- AlAs, +2.25% biaxial strain in the (001) plane: HSE06@PBE theoretical lowest direct band-gap energy E_dir 2.429 eV; vs experimental value: unstrained AlAs (zincblende, F-43m): smallest direct gap 3.14 eV (300 K, transmission)
- Hf2ZrSe6 (P-3m1, trigonal), -2.4% biaxial strain in the (0001) plane: PBE0 (remark: doubtful: the step to a band edge, which was taken from another method's bands, may not hold here) theoretical VBM–CBM gap 1.10 eV
- InAl5P3As3 (Cm, monoclinic): PBE0@PBE theoretical lowest direct band-gap energy E_dir 2.717 eV
- ZrOS (F-43m, cubic): GW (G0W0 from LDA) theoretical lowest direct band-gap energy E_dir 2.180 eV